Calculated properties

- Pb3S2Se (P21/m), (010) surface, 9.0 Å film: WC (remark: doubtful: it includes the strain energy of another functional's geometry) specific surface energy 0.34 J m⁻²
- MoPt2Ge3(010) surface (Pmc2_1, No. 26), slab thickness = 9.3 Å: hybrid DFT (HSE06) DOS within ~0.2 eV of E_F 0.364 states/eV per atom
- MgSe (I-43m, No. 217): hybrid DFT (HSE06) a-axis length 8.080 Å, crystallographic density D_x 2.600 g/cm3, average nearest-neighbor distance 2.512 Å, mean bond length at the Se site for 4-fold coordination 2.575 Å [experiment: MgSe (rock salt, Fm-3m): density = 4.2 g/cm³]
- CaNbB4, slab cut parallel to the (11-20) plane, thickness ≈ 8 Å, Sr substituted for the outermost Ca: DFT-PBEsol computed energy band gap 0.00 eV
- NaZnSeH (R-3m, No. 166), V_Se^{0}, relative to the pure elements, supercell of 32 atoms: SOGGA defect formation enthalpy ΔH_f 3.49 eV
- Ta5Al3 (Fmmm), Sn substituting for Ta (14-fold site), 1 in 20: DFT-PBEsol DOS within ~0.4 eV of E_F 0.470 states/eV per atom
- SnPtO4 (Cmmm), (100) surface, 16.3 Å film: rSCAN vacuum work function 7.24 eV
- Ca2Rh3Al (R-3m, No. 166), Al_Ca^{0}, relative to the pure elements, supercell of 24 atoms: r²SCAN+SOC defect formation enthalpy ΔH_f 0.42 eV
- CaMg5Sc4 (P4/mmm), Lu substituting for Sc (next to 8 Mg and 6 Sc), 1 in 16: DFT (LDA) (remark: doubtful: it includes the strain energy of another functional's geometry) ΔE_sub 0.05 eV
- Bi5S7 (C2/m, No. 12), V_Bi^{0} (site 1 of 3), periodic cell with 36 atoms: BLYP DOS within ~0.4 eV of E_F 0.021 states/eV per atom
- Hf3Ti2S2Se8 (C2/m), neutral S-on-Se antisite (site 3 of 4), 45-atom cell: r²SCANh computed widest DOS gap near the Fermi level E_F 0.761 eV, computed ε(lowest unoccupied) − ε(highest occupied) 0.761 eV
- NbWMo2Si8 (I4/mmm, No. 139), V_Mo^{0}, periodic cell with 24 atoms: DFT (r2SCAN) average nearest-neighbor outward relaxation at the defect site -0.035 Å, maximum host-atom displacement 0.056 Å
- KTlHgSnTe4 (I222, No. 23): DFT-PBEsol cell volume per atom 31.9 A^3/atom
- YAlCO(11-20) surface (R-3m, No. 166), slab thickness = 5.2 Å: N12 E_vac − E_CBM 2.66 eV
- Sr2ZnReO6 (I4/m): WC DOS within ~0.4 eV of E_F 0.401 states/eV per atom, degree of spin polarisation around E_F 54.07 %, maximum site-projected spin moment 0.659 μ_B
- InGa6Sb7 (P1, No. 1), V_Sb^{0} (site 5 of 7), relative to the pure elements, supercell of 28 atoms: mBEEF (remark: doubtful: it includes the strain energy of another functional's geometry) defect formation enthalpy ΔH_f 3.26 eV
- Y2Ni3Cu (P63/mmc), (10-10) surface, 4.4 Å film: N12 DOS within ~0.2 eV of E_F 0.872 states/eV per atom
- CaLa5 (P4/mmm), (110) surface, 7.7 Å film: HSEsol (remark: doubtful: it includes the strain energy of another functional's geometry) specific surface energy 0.73 J m⁻²
- La4Co3NiO10 (P-1): hybrid DFT (HSE06) mean bond length at the Co site for 4-fold coordination 1.935 Å
- Pt4Pd3(010) surface (Immm, No. 71), slab thickness = 3.9 Å: DFT-PBEsol DOS within ~0.2 eV of E_F 1.846 states/eV per atom
- Pd3Ni(0001) surface (P6_3/mmc, No. 194), slab thickness = 4.4 Å: DFT (LDA) total magnetic moment per atom 0.49 μB/atom
- Co2AuSi4 (R-3m): DFT-PBEsol DOS within ~0.4 eV of E_F 0.396 states/eV per atom
- BaSrAg2Zn2(11-20) surface (P-3m1, No. 164), slab thickness = 4.6 Å: optB88-vdW (remark: doubtful) DOS within ~0.2 eV of E_F 0.496 states/eV per atom
- FePt5(110) surface (P4/mmm, No. 123), slab thickness = 7.7 Å: DFT-PBEsol computed energy band gap 0.00 eV